Computed values

With r2SCAN+rVV10, we obtain for the reaction O-AlMeCl* + N2H4 → O-AlCl(NHNH2)* + CH4 (co-reactant's ligand exchange; following O-H* + AlMe2Cl → O-AlMeCl* + CH4; the grafted Al is bonded to one O and one OH of the surface) on α-cristobalite SiO2(101) with a single-silanol surface concentration of 4.9 × 10¹⁴ cm⁻² (1.63 nm² supercell) (remark: includes a rearrangement of the surface) a zero-point correction to the adsorption energy before reaction of 0.08 eV.